Computed values

formula  case  theory  result
intermediate in the aqueous cleavage of the Si-O bond of Si(CH=CH2)(CH3)2-OSiH3 (a cluster model of a silylated oxide or low-k film) by water (helped by H3PO4)  3 further explicit waters, etchant at 1 mol/L, associative path; at this point: adduct  B3LYP-D4/C-PCM  internuclear distance of the scissile Si–O bond to the leaving group 2.060 Å
earliest intermediate in F⁻ cleavage of Si–O in the SiO2 model cluster SiF3–OSiH3 (aqueous)  6 further explicit waters, etchant at 1 mol/L, associative path; at this point: adduct  B3LYP-D4/C-PCM  internuclear distance of the scissile Si–O bond to the leaving group 1.655 Å
the second intermediate in the aqueous cleavage of the Si-O bond of SiF3-OAl(OH)3⁻ (a cluster model of a silicate of Al) by HF with H3O⁺  3 further explicit waters, etchant at 1 mol/L, its parts already together, associative path; at this point: adduct  B3LYP-D4/C-PCM  internuclear distance of the scissile Si–O bond to the leaving group 1.699 Å
Si(OSiH3)(OH)2-OSiH3 cluster model of SiO2 at the third transition state of silicon–oxygen bond scission by HF2⁻ in water  4 further explicit waters, etchant at 1 mol/L, associative path; at this point: Si-O breaks  B3LYP-D4/C-PCM  internuclear distance of the scissile Si–O bond to the leaving group 2.237 Å; imaginary frequency (absolute value) 116 1/cm